Q: What does PBEsol give for Zr2Sn(001) (space group Pnma, orthorhombic) (t_film = 13.7 Å)?
A: The work function is 3.35 eV.

Q: What does HSEsol give for Ti3VCN3(11-20) (space group R3m, rhombohedral) (t_film = 7.4 Å) (remark: doubtful: it includes the strain energy of another functional's geometry)?
A: The surface energy is 3.13 J/m2.

Q: What does optB88-vdW give for Ni7Zn3 (space group C2/m, monoclinic)?
A: The computed band gap is 0.00 eV.

Q: What does HSE06 give for silicon-site bismuth (site 3 of 3) in Ca2PtPd3Si4 (space group C222, orthorhombic) (1 out of 12)?
A: The density of states within about 0.4 eV of the Fermi level is 0.328 states/eV per atom.

Task: estimate the HISS result for RhCu5Al6(010) (space group Cmmm, orthorhombic) (t_film = 6.3 Å) (remark: doubtful).
Answer: density of states within about 0.2 eV of the Fermi level 0.216 states/eV per atom

Q: What does PET-OMAD-S (machine-learned potential) give for ordered ScPt2Si0.5Ge0.5 (space group Amm2, orthorhombic)?
A: The shear modulus (Hill average) is 72.37 GPa, the Young's modulus (Hill average) is 190.7 GPa, the highest zone-centre vibration of the computed cell is 381.8 cm⁻¹, the energy of mixing from ScPt2Si and ScPt2Ge in the Cmcm structure is 1.921 meV/atom, the Poisson's ratio (Hill average) is 0.318 and the longitudinal speed of sound in a polycrystal is 4.630 km/s.

Q: What does GFN1-xTB (tight binding) give for a neutral C vacancy (site 1 of 2) in Ge3C2 (space group I-4m2) (50-atom cell)?
A: The density of states within about 0.4 eV of the Fermi level is 0.119 states/eV per atom.

Q: What does HSE06 give for astatine-site selenium in Ca2AgO6At (space group R3, rhombohedral) (1 out of 4) (remark: doubtful: it includes the strain energy of another functional's geometry)?
A: The substitution energy is 0.17 eV.

Task: estimate the BEEF-vdW result for La2ScAg (space group P4mm, tetragonal).
Answer: density of states within about 0.4 eV of the Fermi level 1.492 states/eV per atom

Q: What does HSE06 give for Ni5InSn2 (space group Cmmm, orthorhombic)?
A: The volume is 13.9 Å³/atom.

Task: estimate the PBEsol result for Ag substituting for Mg in MgScCu4 (space group F-43m) (25% Ag).
Answer: density of states within about 0.4 eV of the Fermi level 0.517 states/eV per atom

Task: estimate the LAK result for a neutral vacant sulfur site (site 1 of 4) in ordered Cd0.8Hg0.2S0.8Se0.2 (space group Cm, monoclinic) (30-site supercell, all Δμ = 0 relative to the elemental phases) (remark: doubtful: it includes the strain energy of another functional's geometry).
Answer: formation energy 2.79 eV

Q: What does GAM give for the (11-20) surface of Ru5Ni3 (space group P-6m2) (6.6 Å film)?
A: The density of states within about 0.2 eV of the Fermi level is 1.715 states/eV per atom.

Q: What does LDA give for ordered Ba0.5Sr0.5CaZnN2 (space group Amm2, orthorhombic)?
A: The transverse speed of sound in a polycrystal is 2.565 km/s and the elastic Debye temperature is 330.0 K.

Q: What does r2SCAN+rVV10 give for a neutral vacant cobalt site in Ru2CoNi2Al5 (space group P4mm, tetragonal) (40-site supercell, all Δμ = 0 relative to the elemental phases)?
A: The formation energy is 1.29 eV.

Q: What does r2SCAN give for tin-site indium in MgMnSn (space group P4/nmm, tetragonal) (1 out of 8)?
A: The density of states within about 0.4 eV of the Fermi level is 0.435 states/eV per atom, the spin polarisation near the Fermi level is -26.22 %, the net spin moment of the cell is 31.04 μB and the largest spin moment on one atom is 4.081 μB.

Q: What does PBEsol give for silicon-site indium in Hf2TiSiO8 (space group I-4m2, tetragonal) (1 out of 4)?
A: The net spin moment of the cell is 0.952 μB and the largest spin moment on one atom is 0.090 μB.

Task: estimate the N12 result for nitrogen-site carbon (site 6 of 6) in HfZr4TiN6 (space group P4mm, tetragonal) (1 out of 24).
Answer: density of states within about 0.4 eV of the Fermi level 0.362 states/eV per atom

Q: What does HSE06 give for a neutral cobalt self-interstitial in Rb2CoSe2 (space group Ibam, orthorhombic) (30-site supercell, all Δμ = 0 relative to the elemental phases) (remark: not the ground state; doubtful: it includes the strain energy of another functional's geometry)?
A: The formation energy is 1.81 eV.

Q: What does HSE06 give for Na6AsPS8 (space group Pm)?
A: The median energy of the optical transitions is 8.284 eV and the energy of mixing from Na3AsS4 and Na3PS4 in the Pmn21 structure is 0.363 meV/atom.

Q: What does r2SCAN give for SrTiSn3(11-20) (space group P6_3/mmc, hexagonal) (t_film = 13.8 Å)?
A: The work function is 4.21 eV.

Task: estimate the r2SCAN+rVV10 result for iridium-site lead in iridium(III) sulfide (space group Pbcn, orthorhombic) (1 out of 16).
Answer: substitution energy 2.42 eV

Q: What does r2SCAN+rVV10 give for a neutral vacant germanium site (site 1 of 2) in ScGe2TaO8 (space group I-4m2, tetragonal) (supercell of 24 atoms) (remark: doubtful: differences from other cells or methods may come from unequal k-meshes, smearings or other settings)?
A: The largest spin moment on one atom is 0.805 μB.

Q: What does r2SCAN give for As substituting for Sb (site 2 of 2) in In3GaP2Sb2 (space group P1) (1 in 8)?
A: The computed gap between filled and empty levels is 0.026 eV.

Q: What does r2SCAN give for bismuth-site tin in NaMnBi (space group P4/nmm, tetragonal) (1 out of 8) (remark: doubtful)?
A: The net spin moment of the cell is 0.009 μB and the largest spin moment on one atom is 4.362 μB.

Task: estimate the MACE-MPA-0 (machine-learned potential) result for Ta2CoAl3 (space group R-3m).
Answer: volume 14.8 Å³/atom

Q: What does r2SCAN give for AgCu2Al2(100) (space group P4/mbm, tetragonal) (t_film = 10.7 Å)?
A: The surface energy is 1.18 J/m2.

Q: What does r2SCAN give for Hf10Ga6C(11-20) (space group P-31m, trigonal) (t_film = 7.9 Å)?
A: The work function is 4.53 eV.

Task: estimate the LDA result for Pd2AuGa2(100) (space group P4/mbm, tetragonal) (t_film = 10.7 Å) (remark: doubtful: it includes the strain energy of another functional's geometry).
Answer: surface energy 1.56 J/m2

Task: estimate the r2SCAN result for copper-site manganese in ordered CuAlS1.5Se0.5 (space group C2, monoclinic) (1 out of 8).
Answer: substitution energy 0.69 eV

Task: estimate the PBEsol result for a neutral arsenic-on-silver antisite defect in Ca2Pd3AgAs4 (space group P-4m2, tetragonal) (40-site supercell, all Δμ = 0 relative to the elemental phases).
Answer: formation energy 0.78 eV

Task: estimate the PBEsol result for PtPd3Ni4Si8 (space group Pm, monoclinic).
Answer: density of states within about 0.4 eV of the Fermi level 0.267 states/eV per atom